Crystal & Space group & Case & Functional & Result & experiment \\
\hline
ZrPCl & P3m1, trigonal & -0.8% biaxial strain in the (0001) plane & PBE+D3(BJ) & a-axis lattice constant 3.633 Å; length of lattice vector c 5.942 Å; theoretical density 3.855 g/cm³; avg. NN distance rNN 2.569 Å; shortest Zr–neighbor distance in the first coordination shell 2.498 Å; maximum first-shell bond length around zirconium 2.711 Å & - \\
FeTa3S6 & P6322, hexagonal & - & r2SCAN meta-GGA & net magnetic moment μ 0.10 μB/atom & - \\
tetragonal perovskite BTO & - & +0.5% biaxial strain in the (100) plane & DFT (PBEsol) & calculated band gap Eg 1.84 eV & BaTiO3 (P4mm): band gap = 3.2 eV (undoped) \\
MgTiGeO5 & Amm2 & +2.4% biaxial strain in the (010) plane & DFT (PBEsol) & maximum first-shell bond length around magnesium 2.302 Å; ε⊥ (normal to the (010) plane) -2.249 % & - \\
BiGa2Cl & P-6m2, hexagonal & - & rev-vdW-DF2 & theoretical density 5.427 g/cm³; avg. NN distance rNN 2.657 Å; a-axis lattice constant 3.719 Å; length of lattice vector c 19.62 Å; mean distance d_avg of the 3 nearest atoms from the Bi site 2.832 Å & - \\
WP2 & C2/m & -0.8% uniaxial strain along [010] & DFT (PBEsol) & D(E) averaged from about 0.2 eV below to about 0.2 eV above EF 0.264 states/eV per atom; total energy per atom referenced to zero strain 0.886 meV/atom; tension-positive uniaxial stress -2.357 GPa & - \\
Li6S2HI & C2, monoclinic & -1.5% biaxial strain in the (001) plane & DFT (PBEsol) & calculated Eg^dir 3.643 eV & - \\
FeCuK4F8 & P4/mmm, tetragonal & - & PBE+U & a-axis lattice constant 4.195 Å; length of lattice vector c 13.06 Å & - \\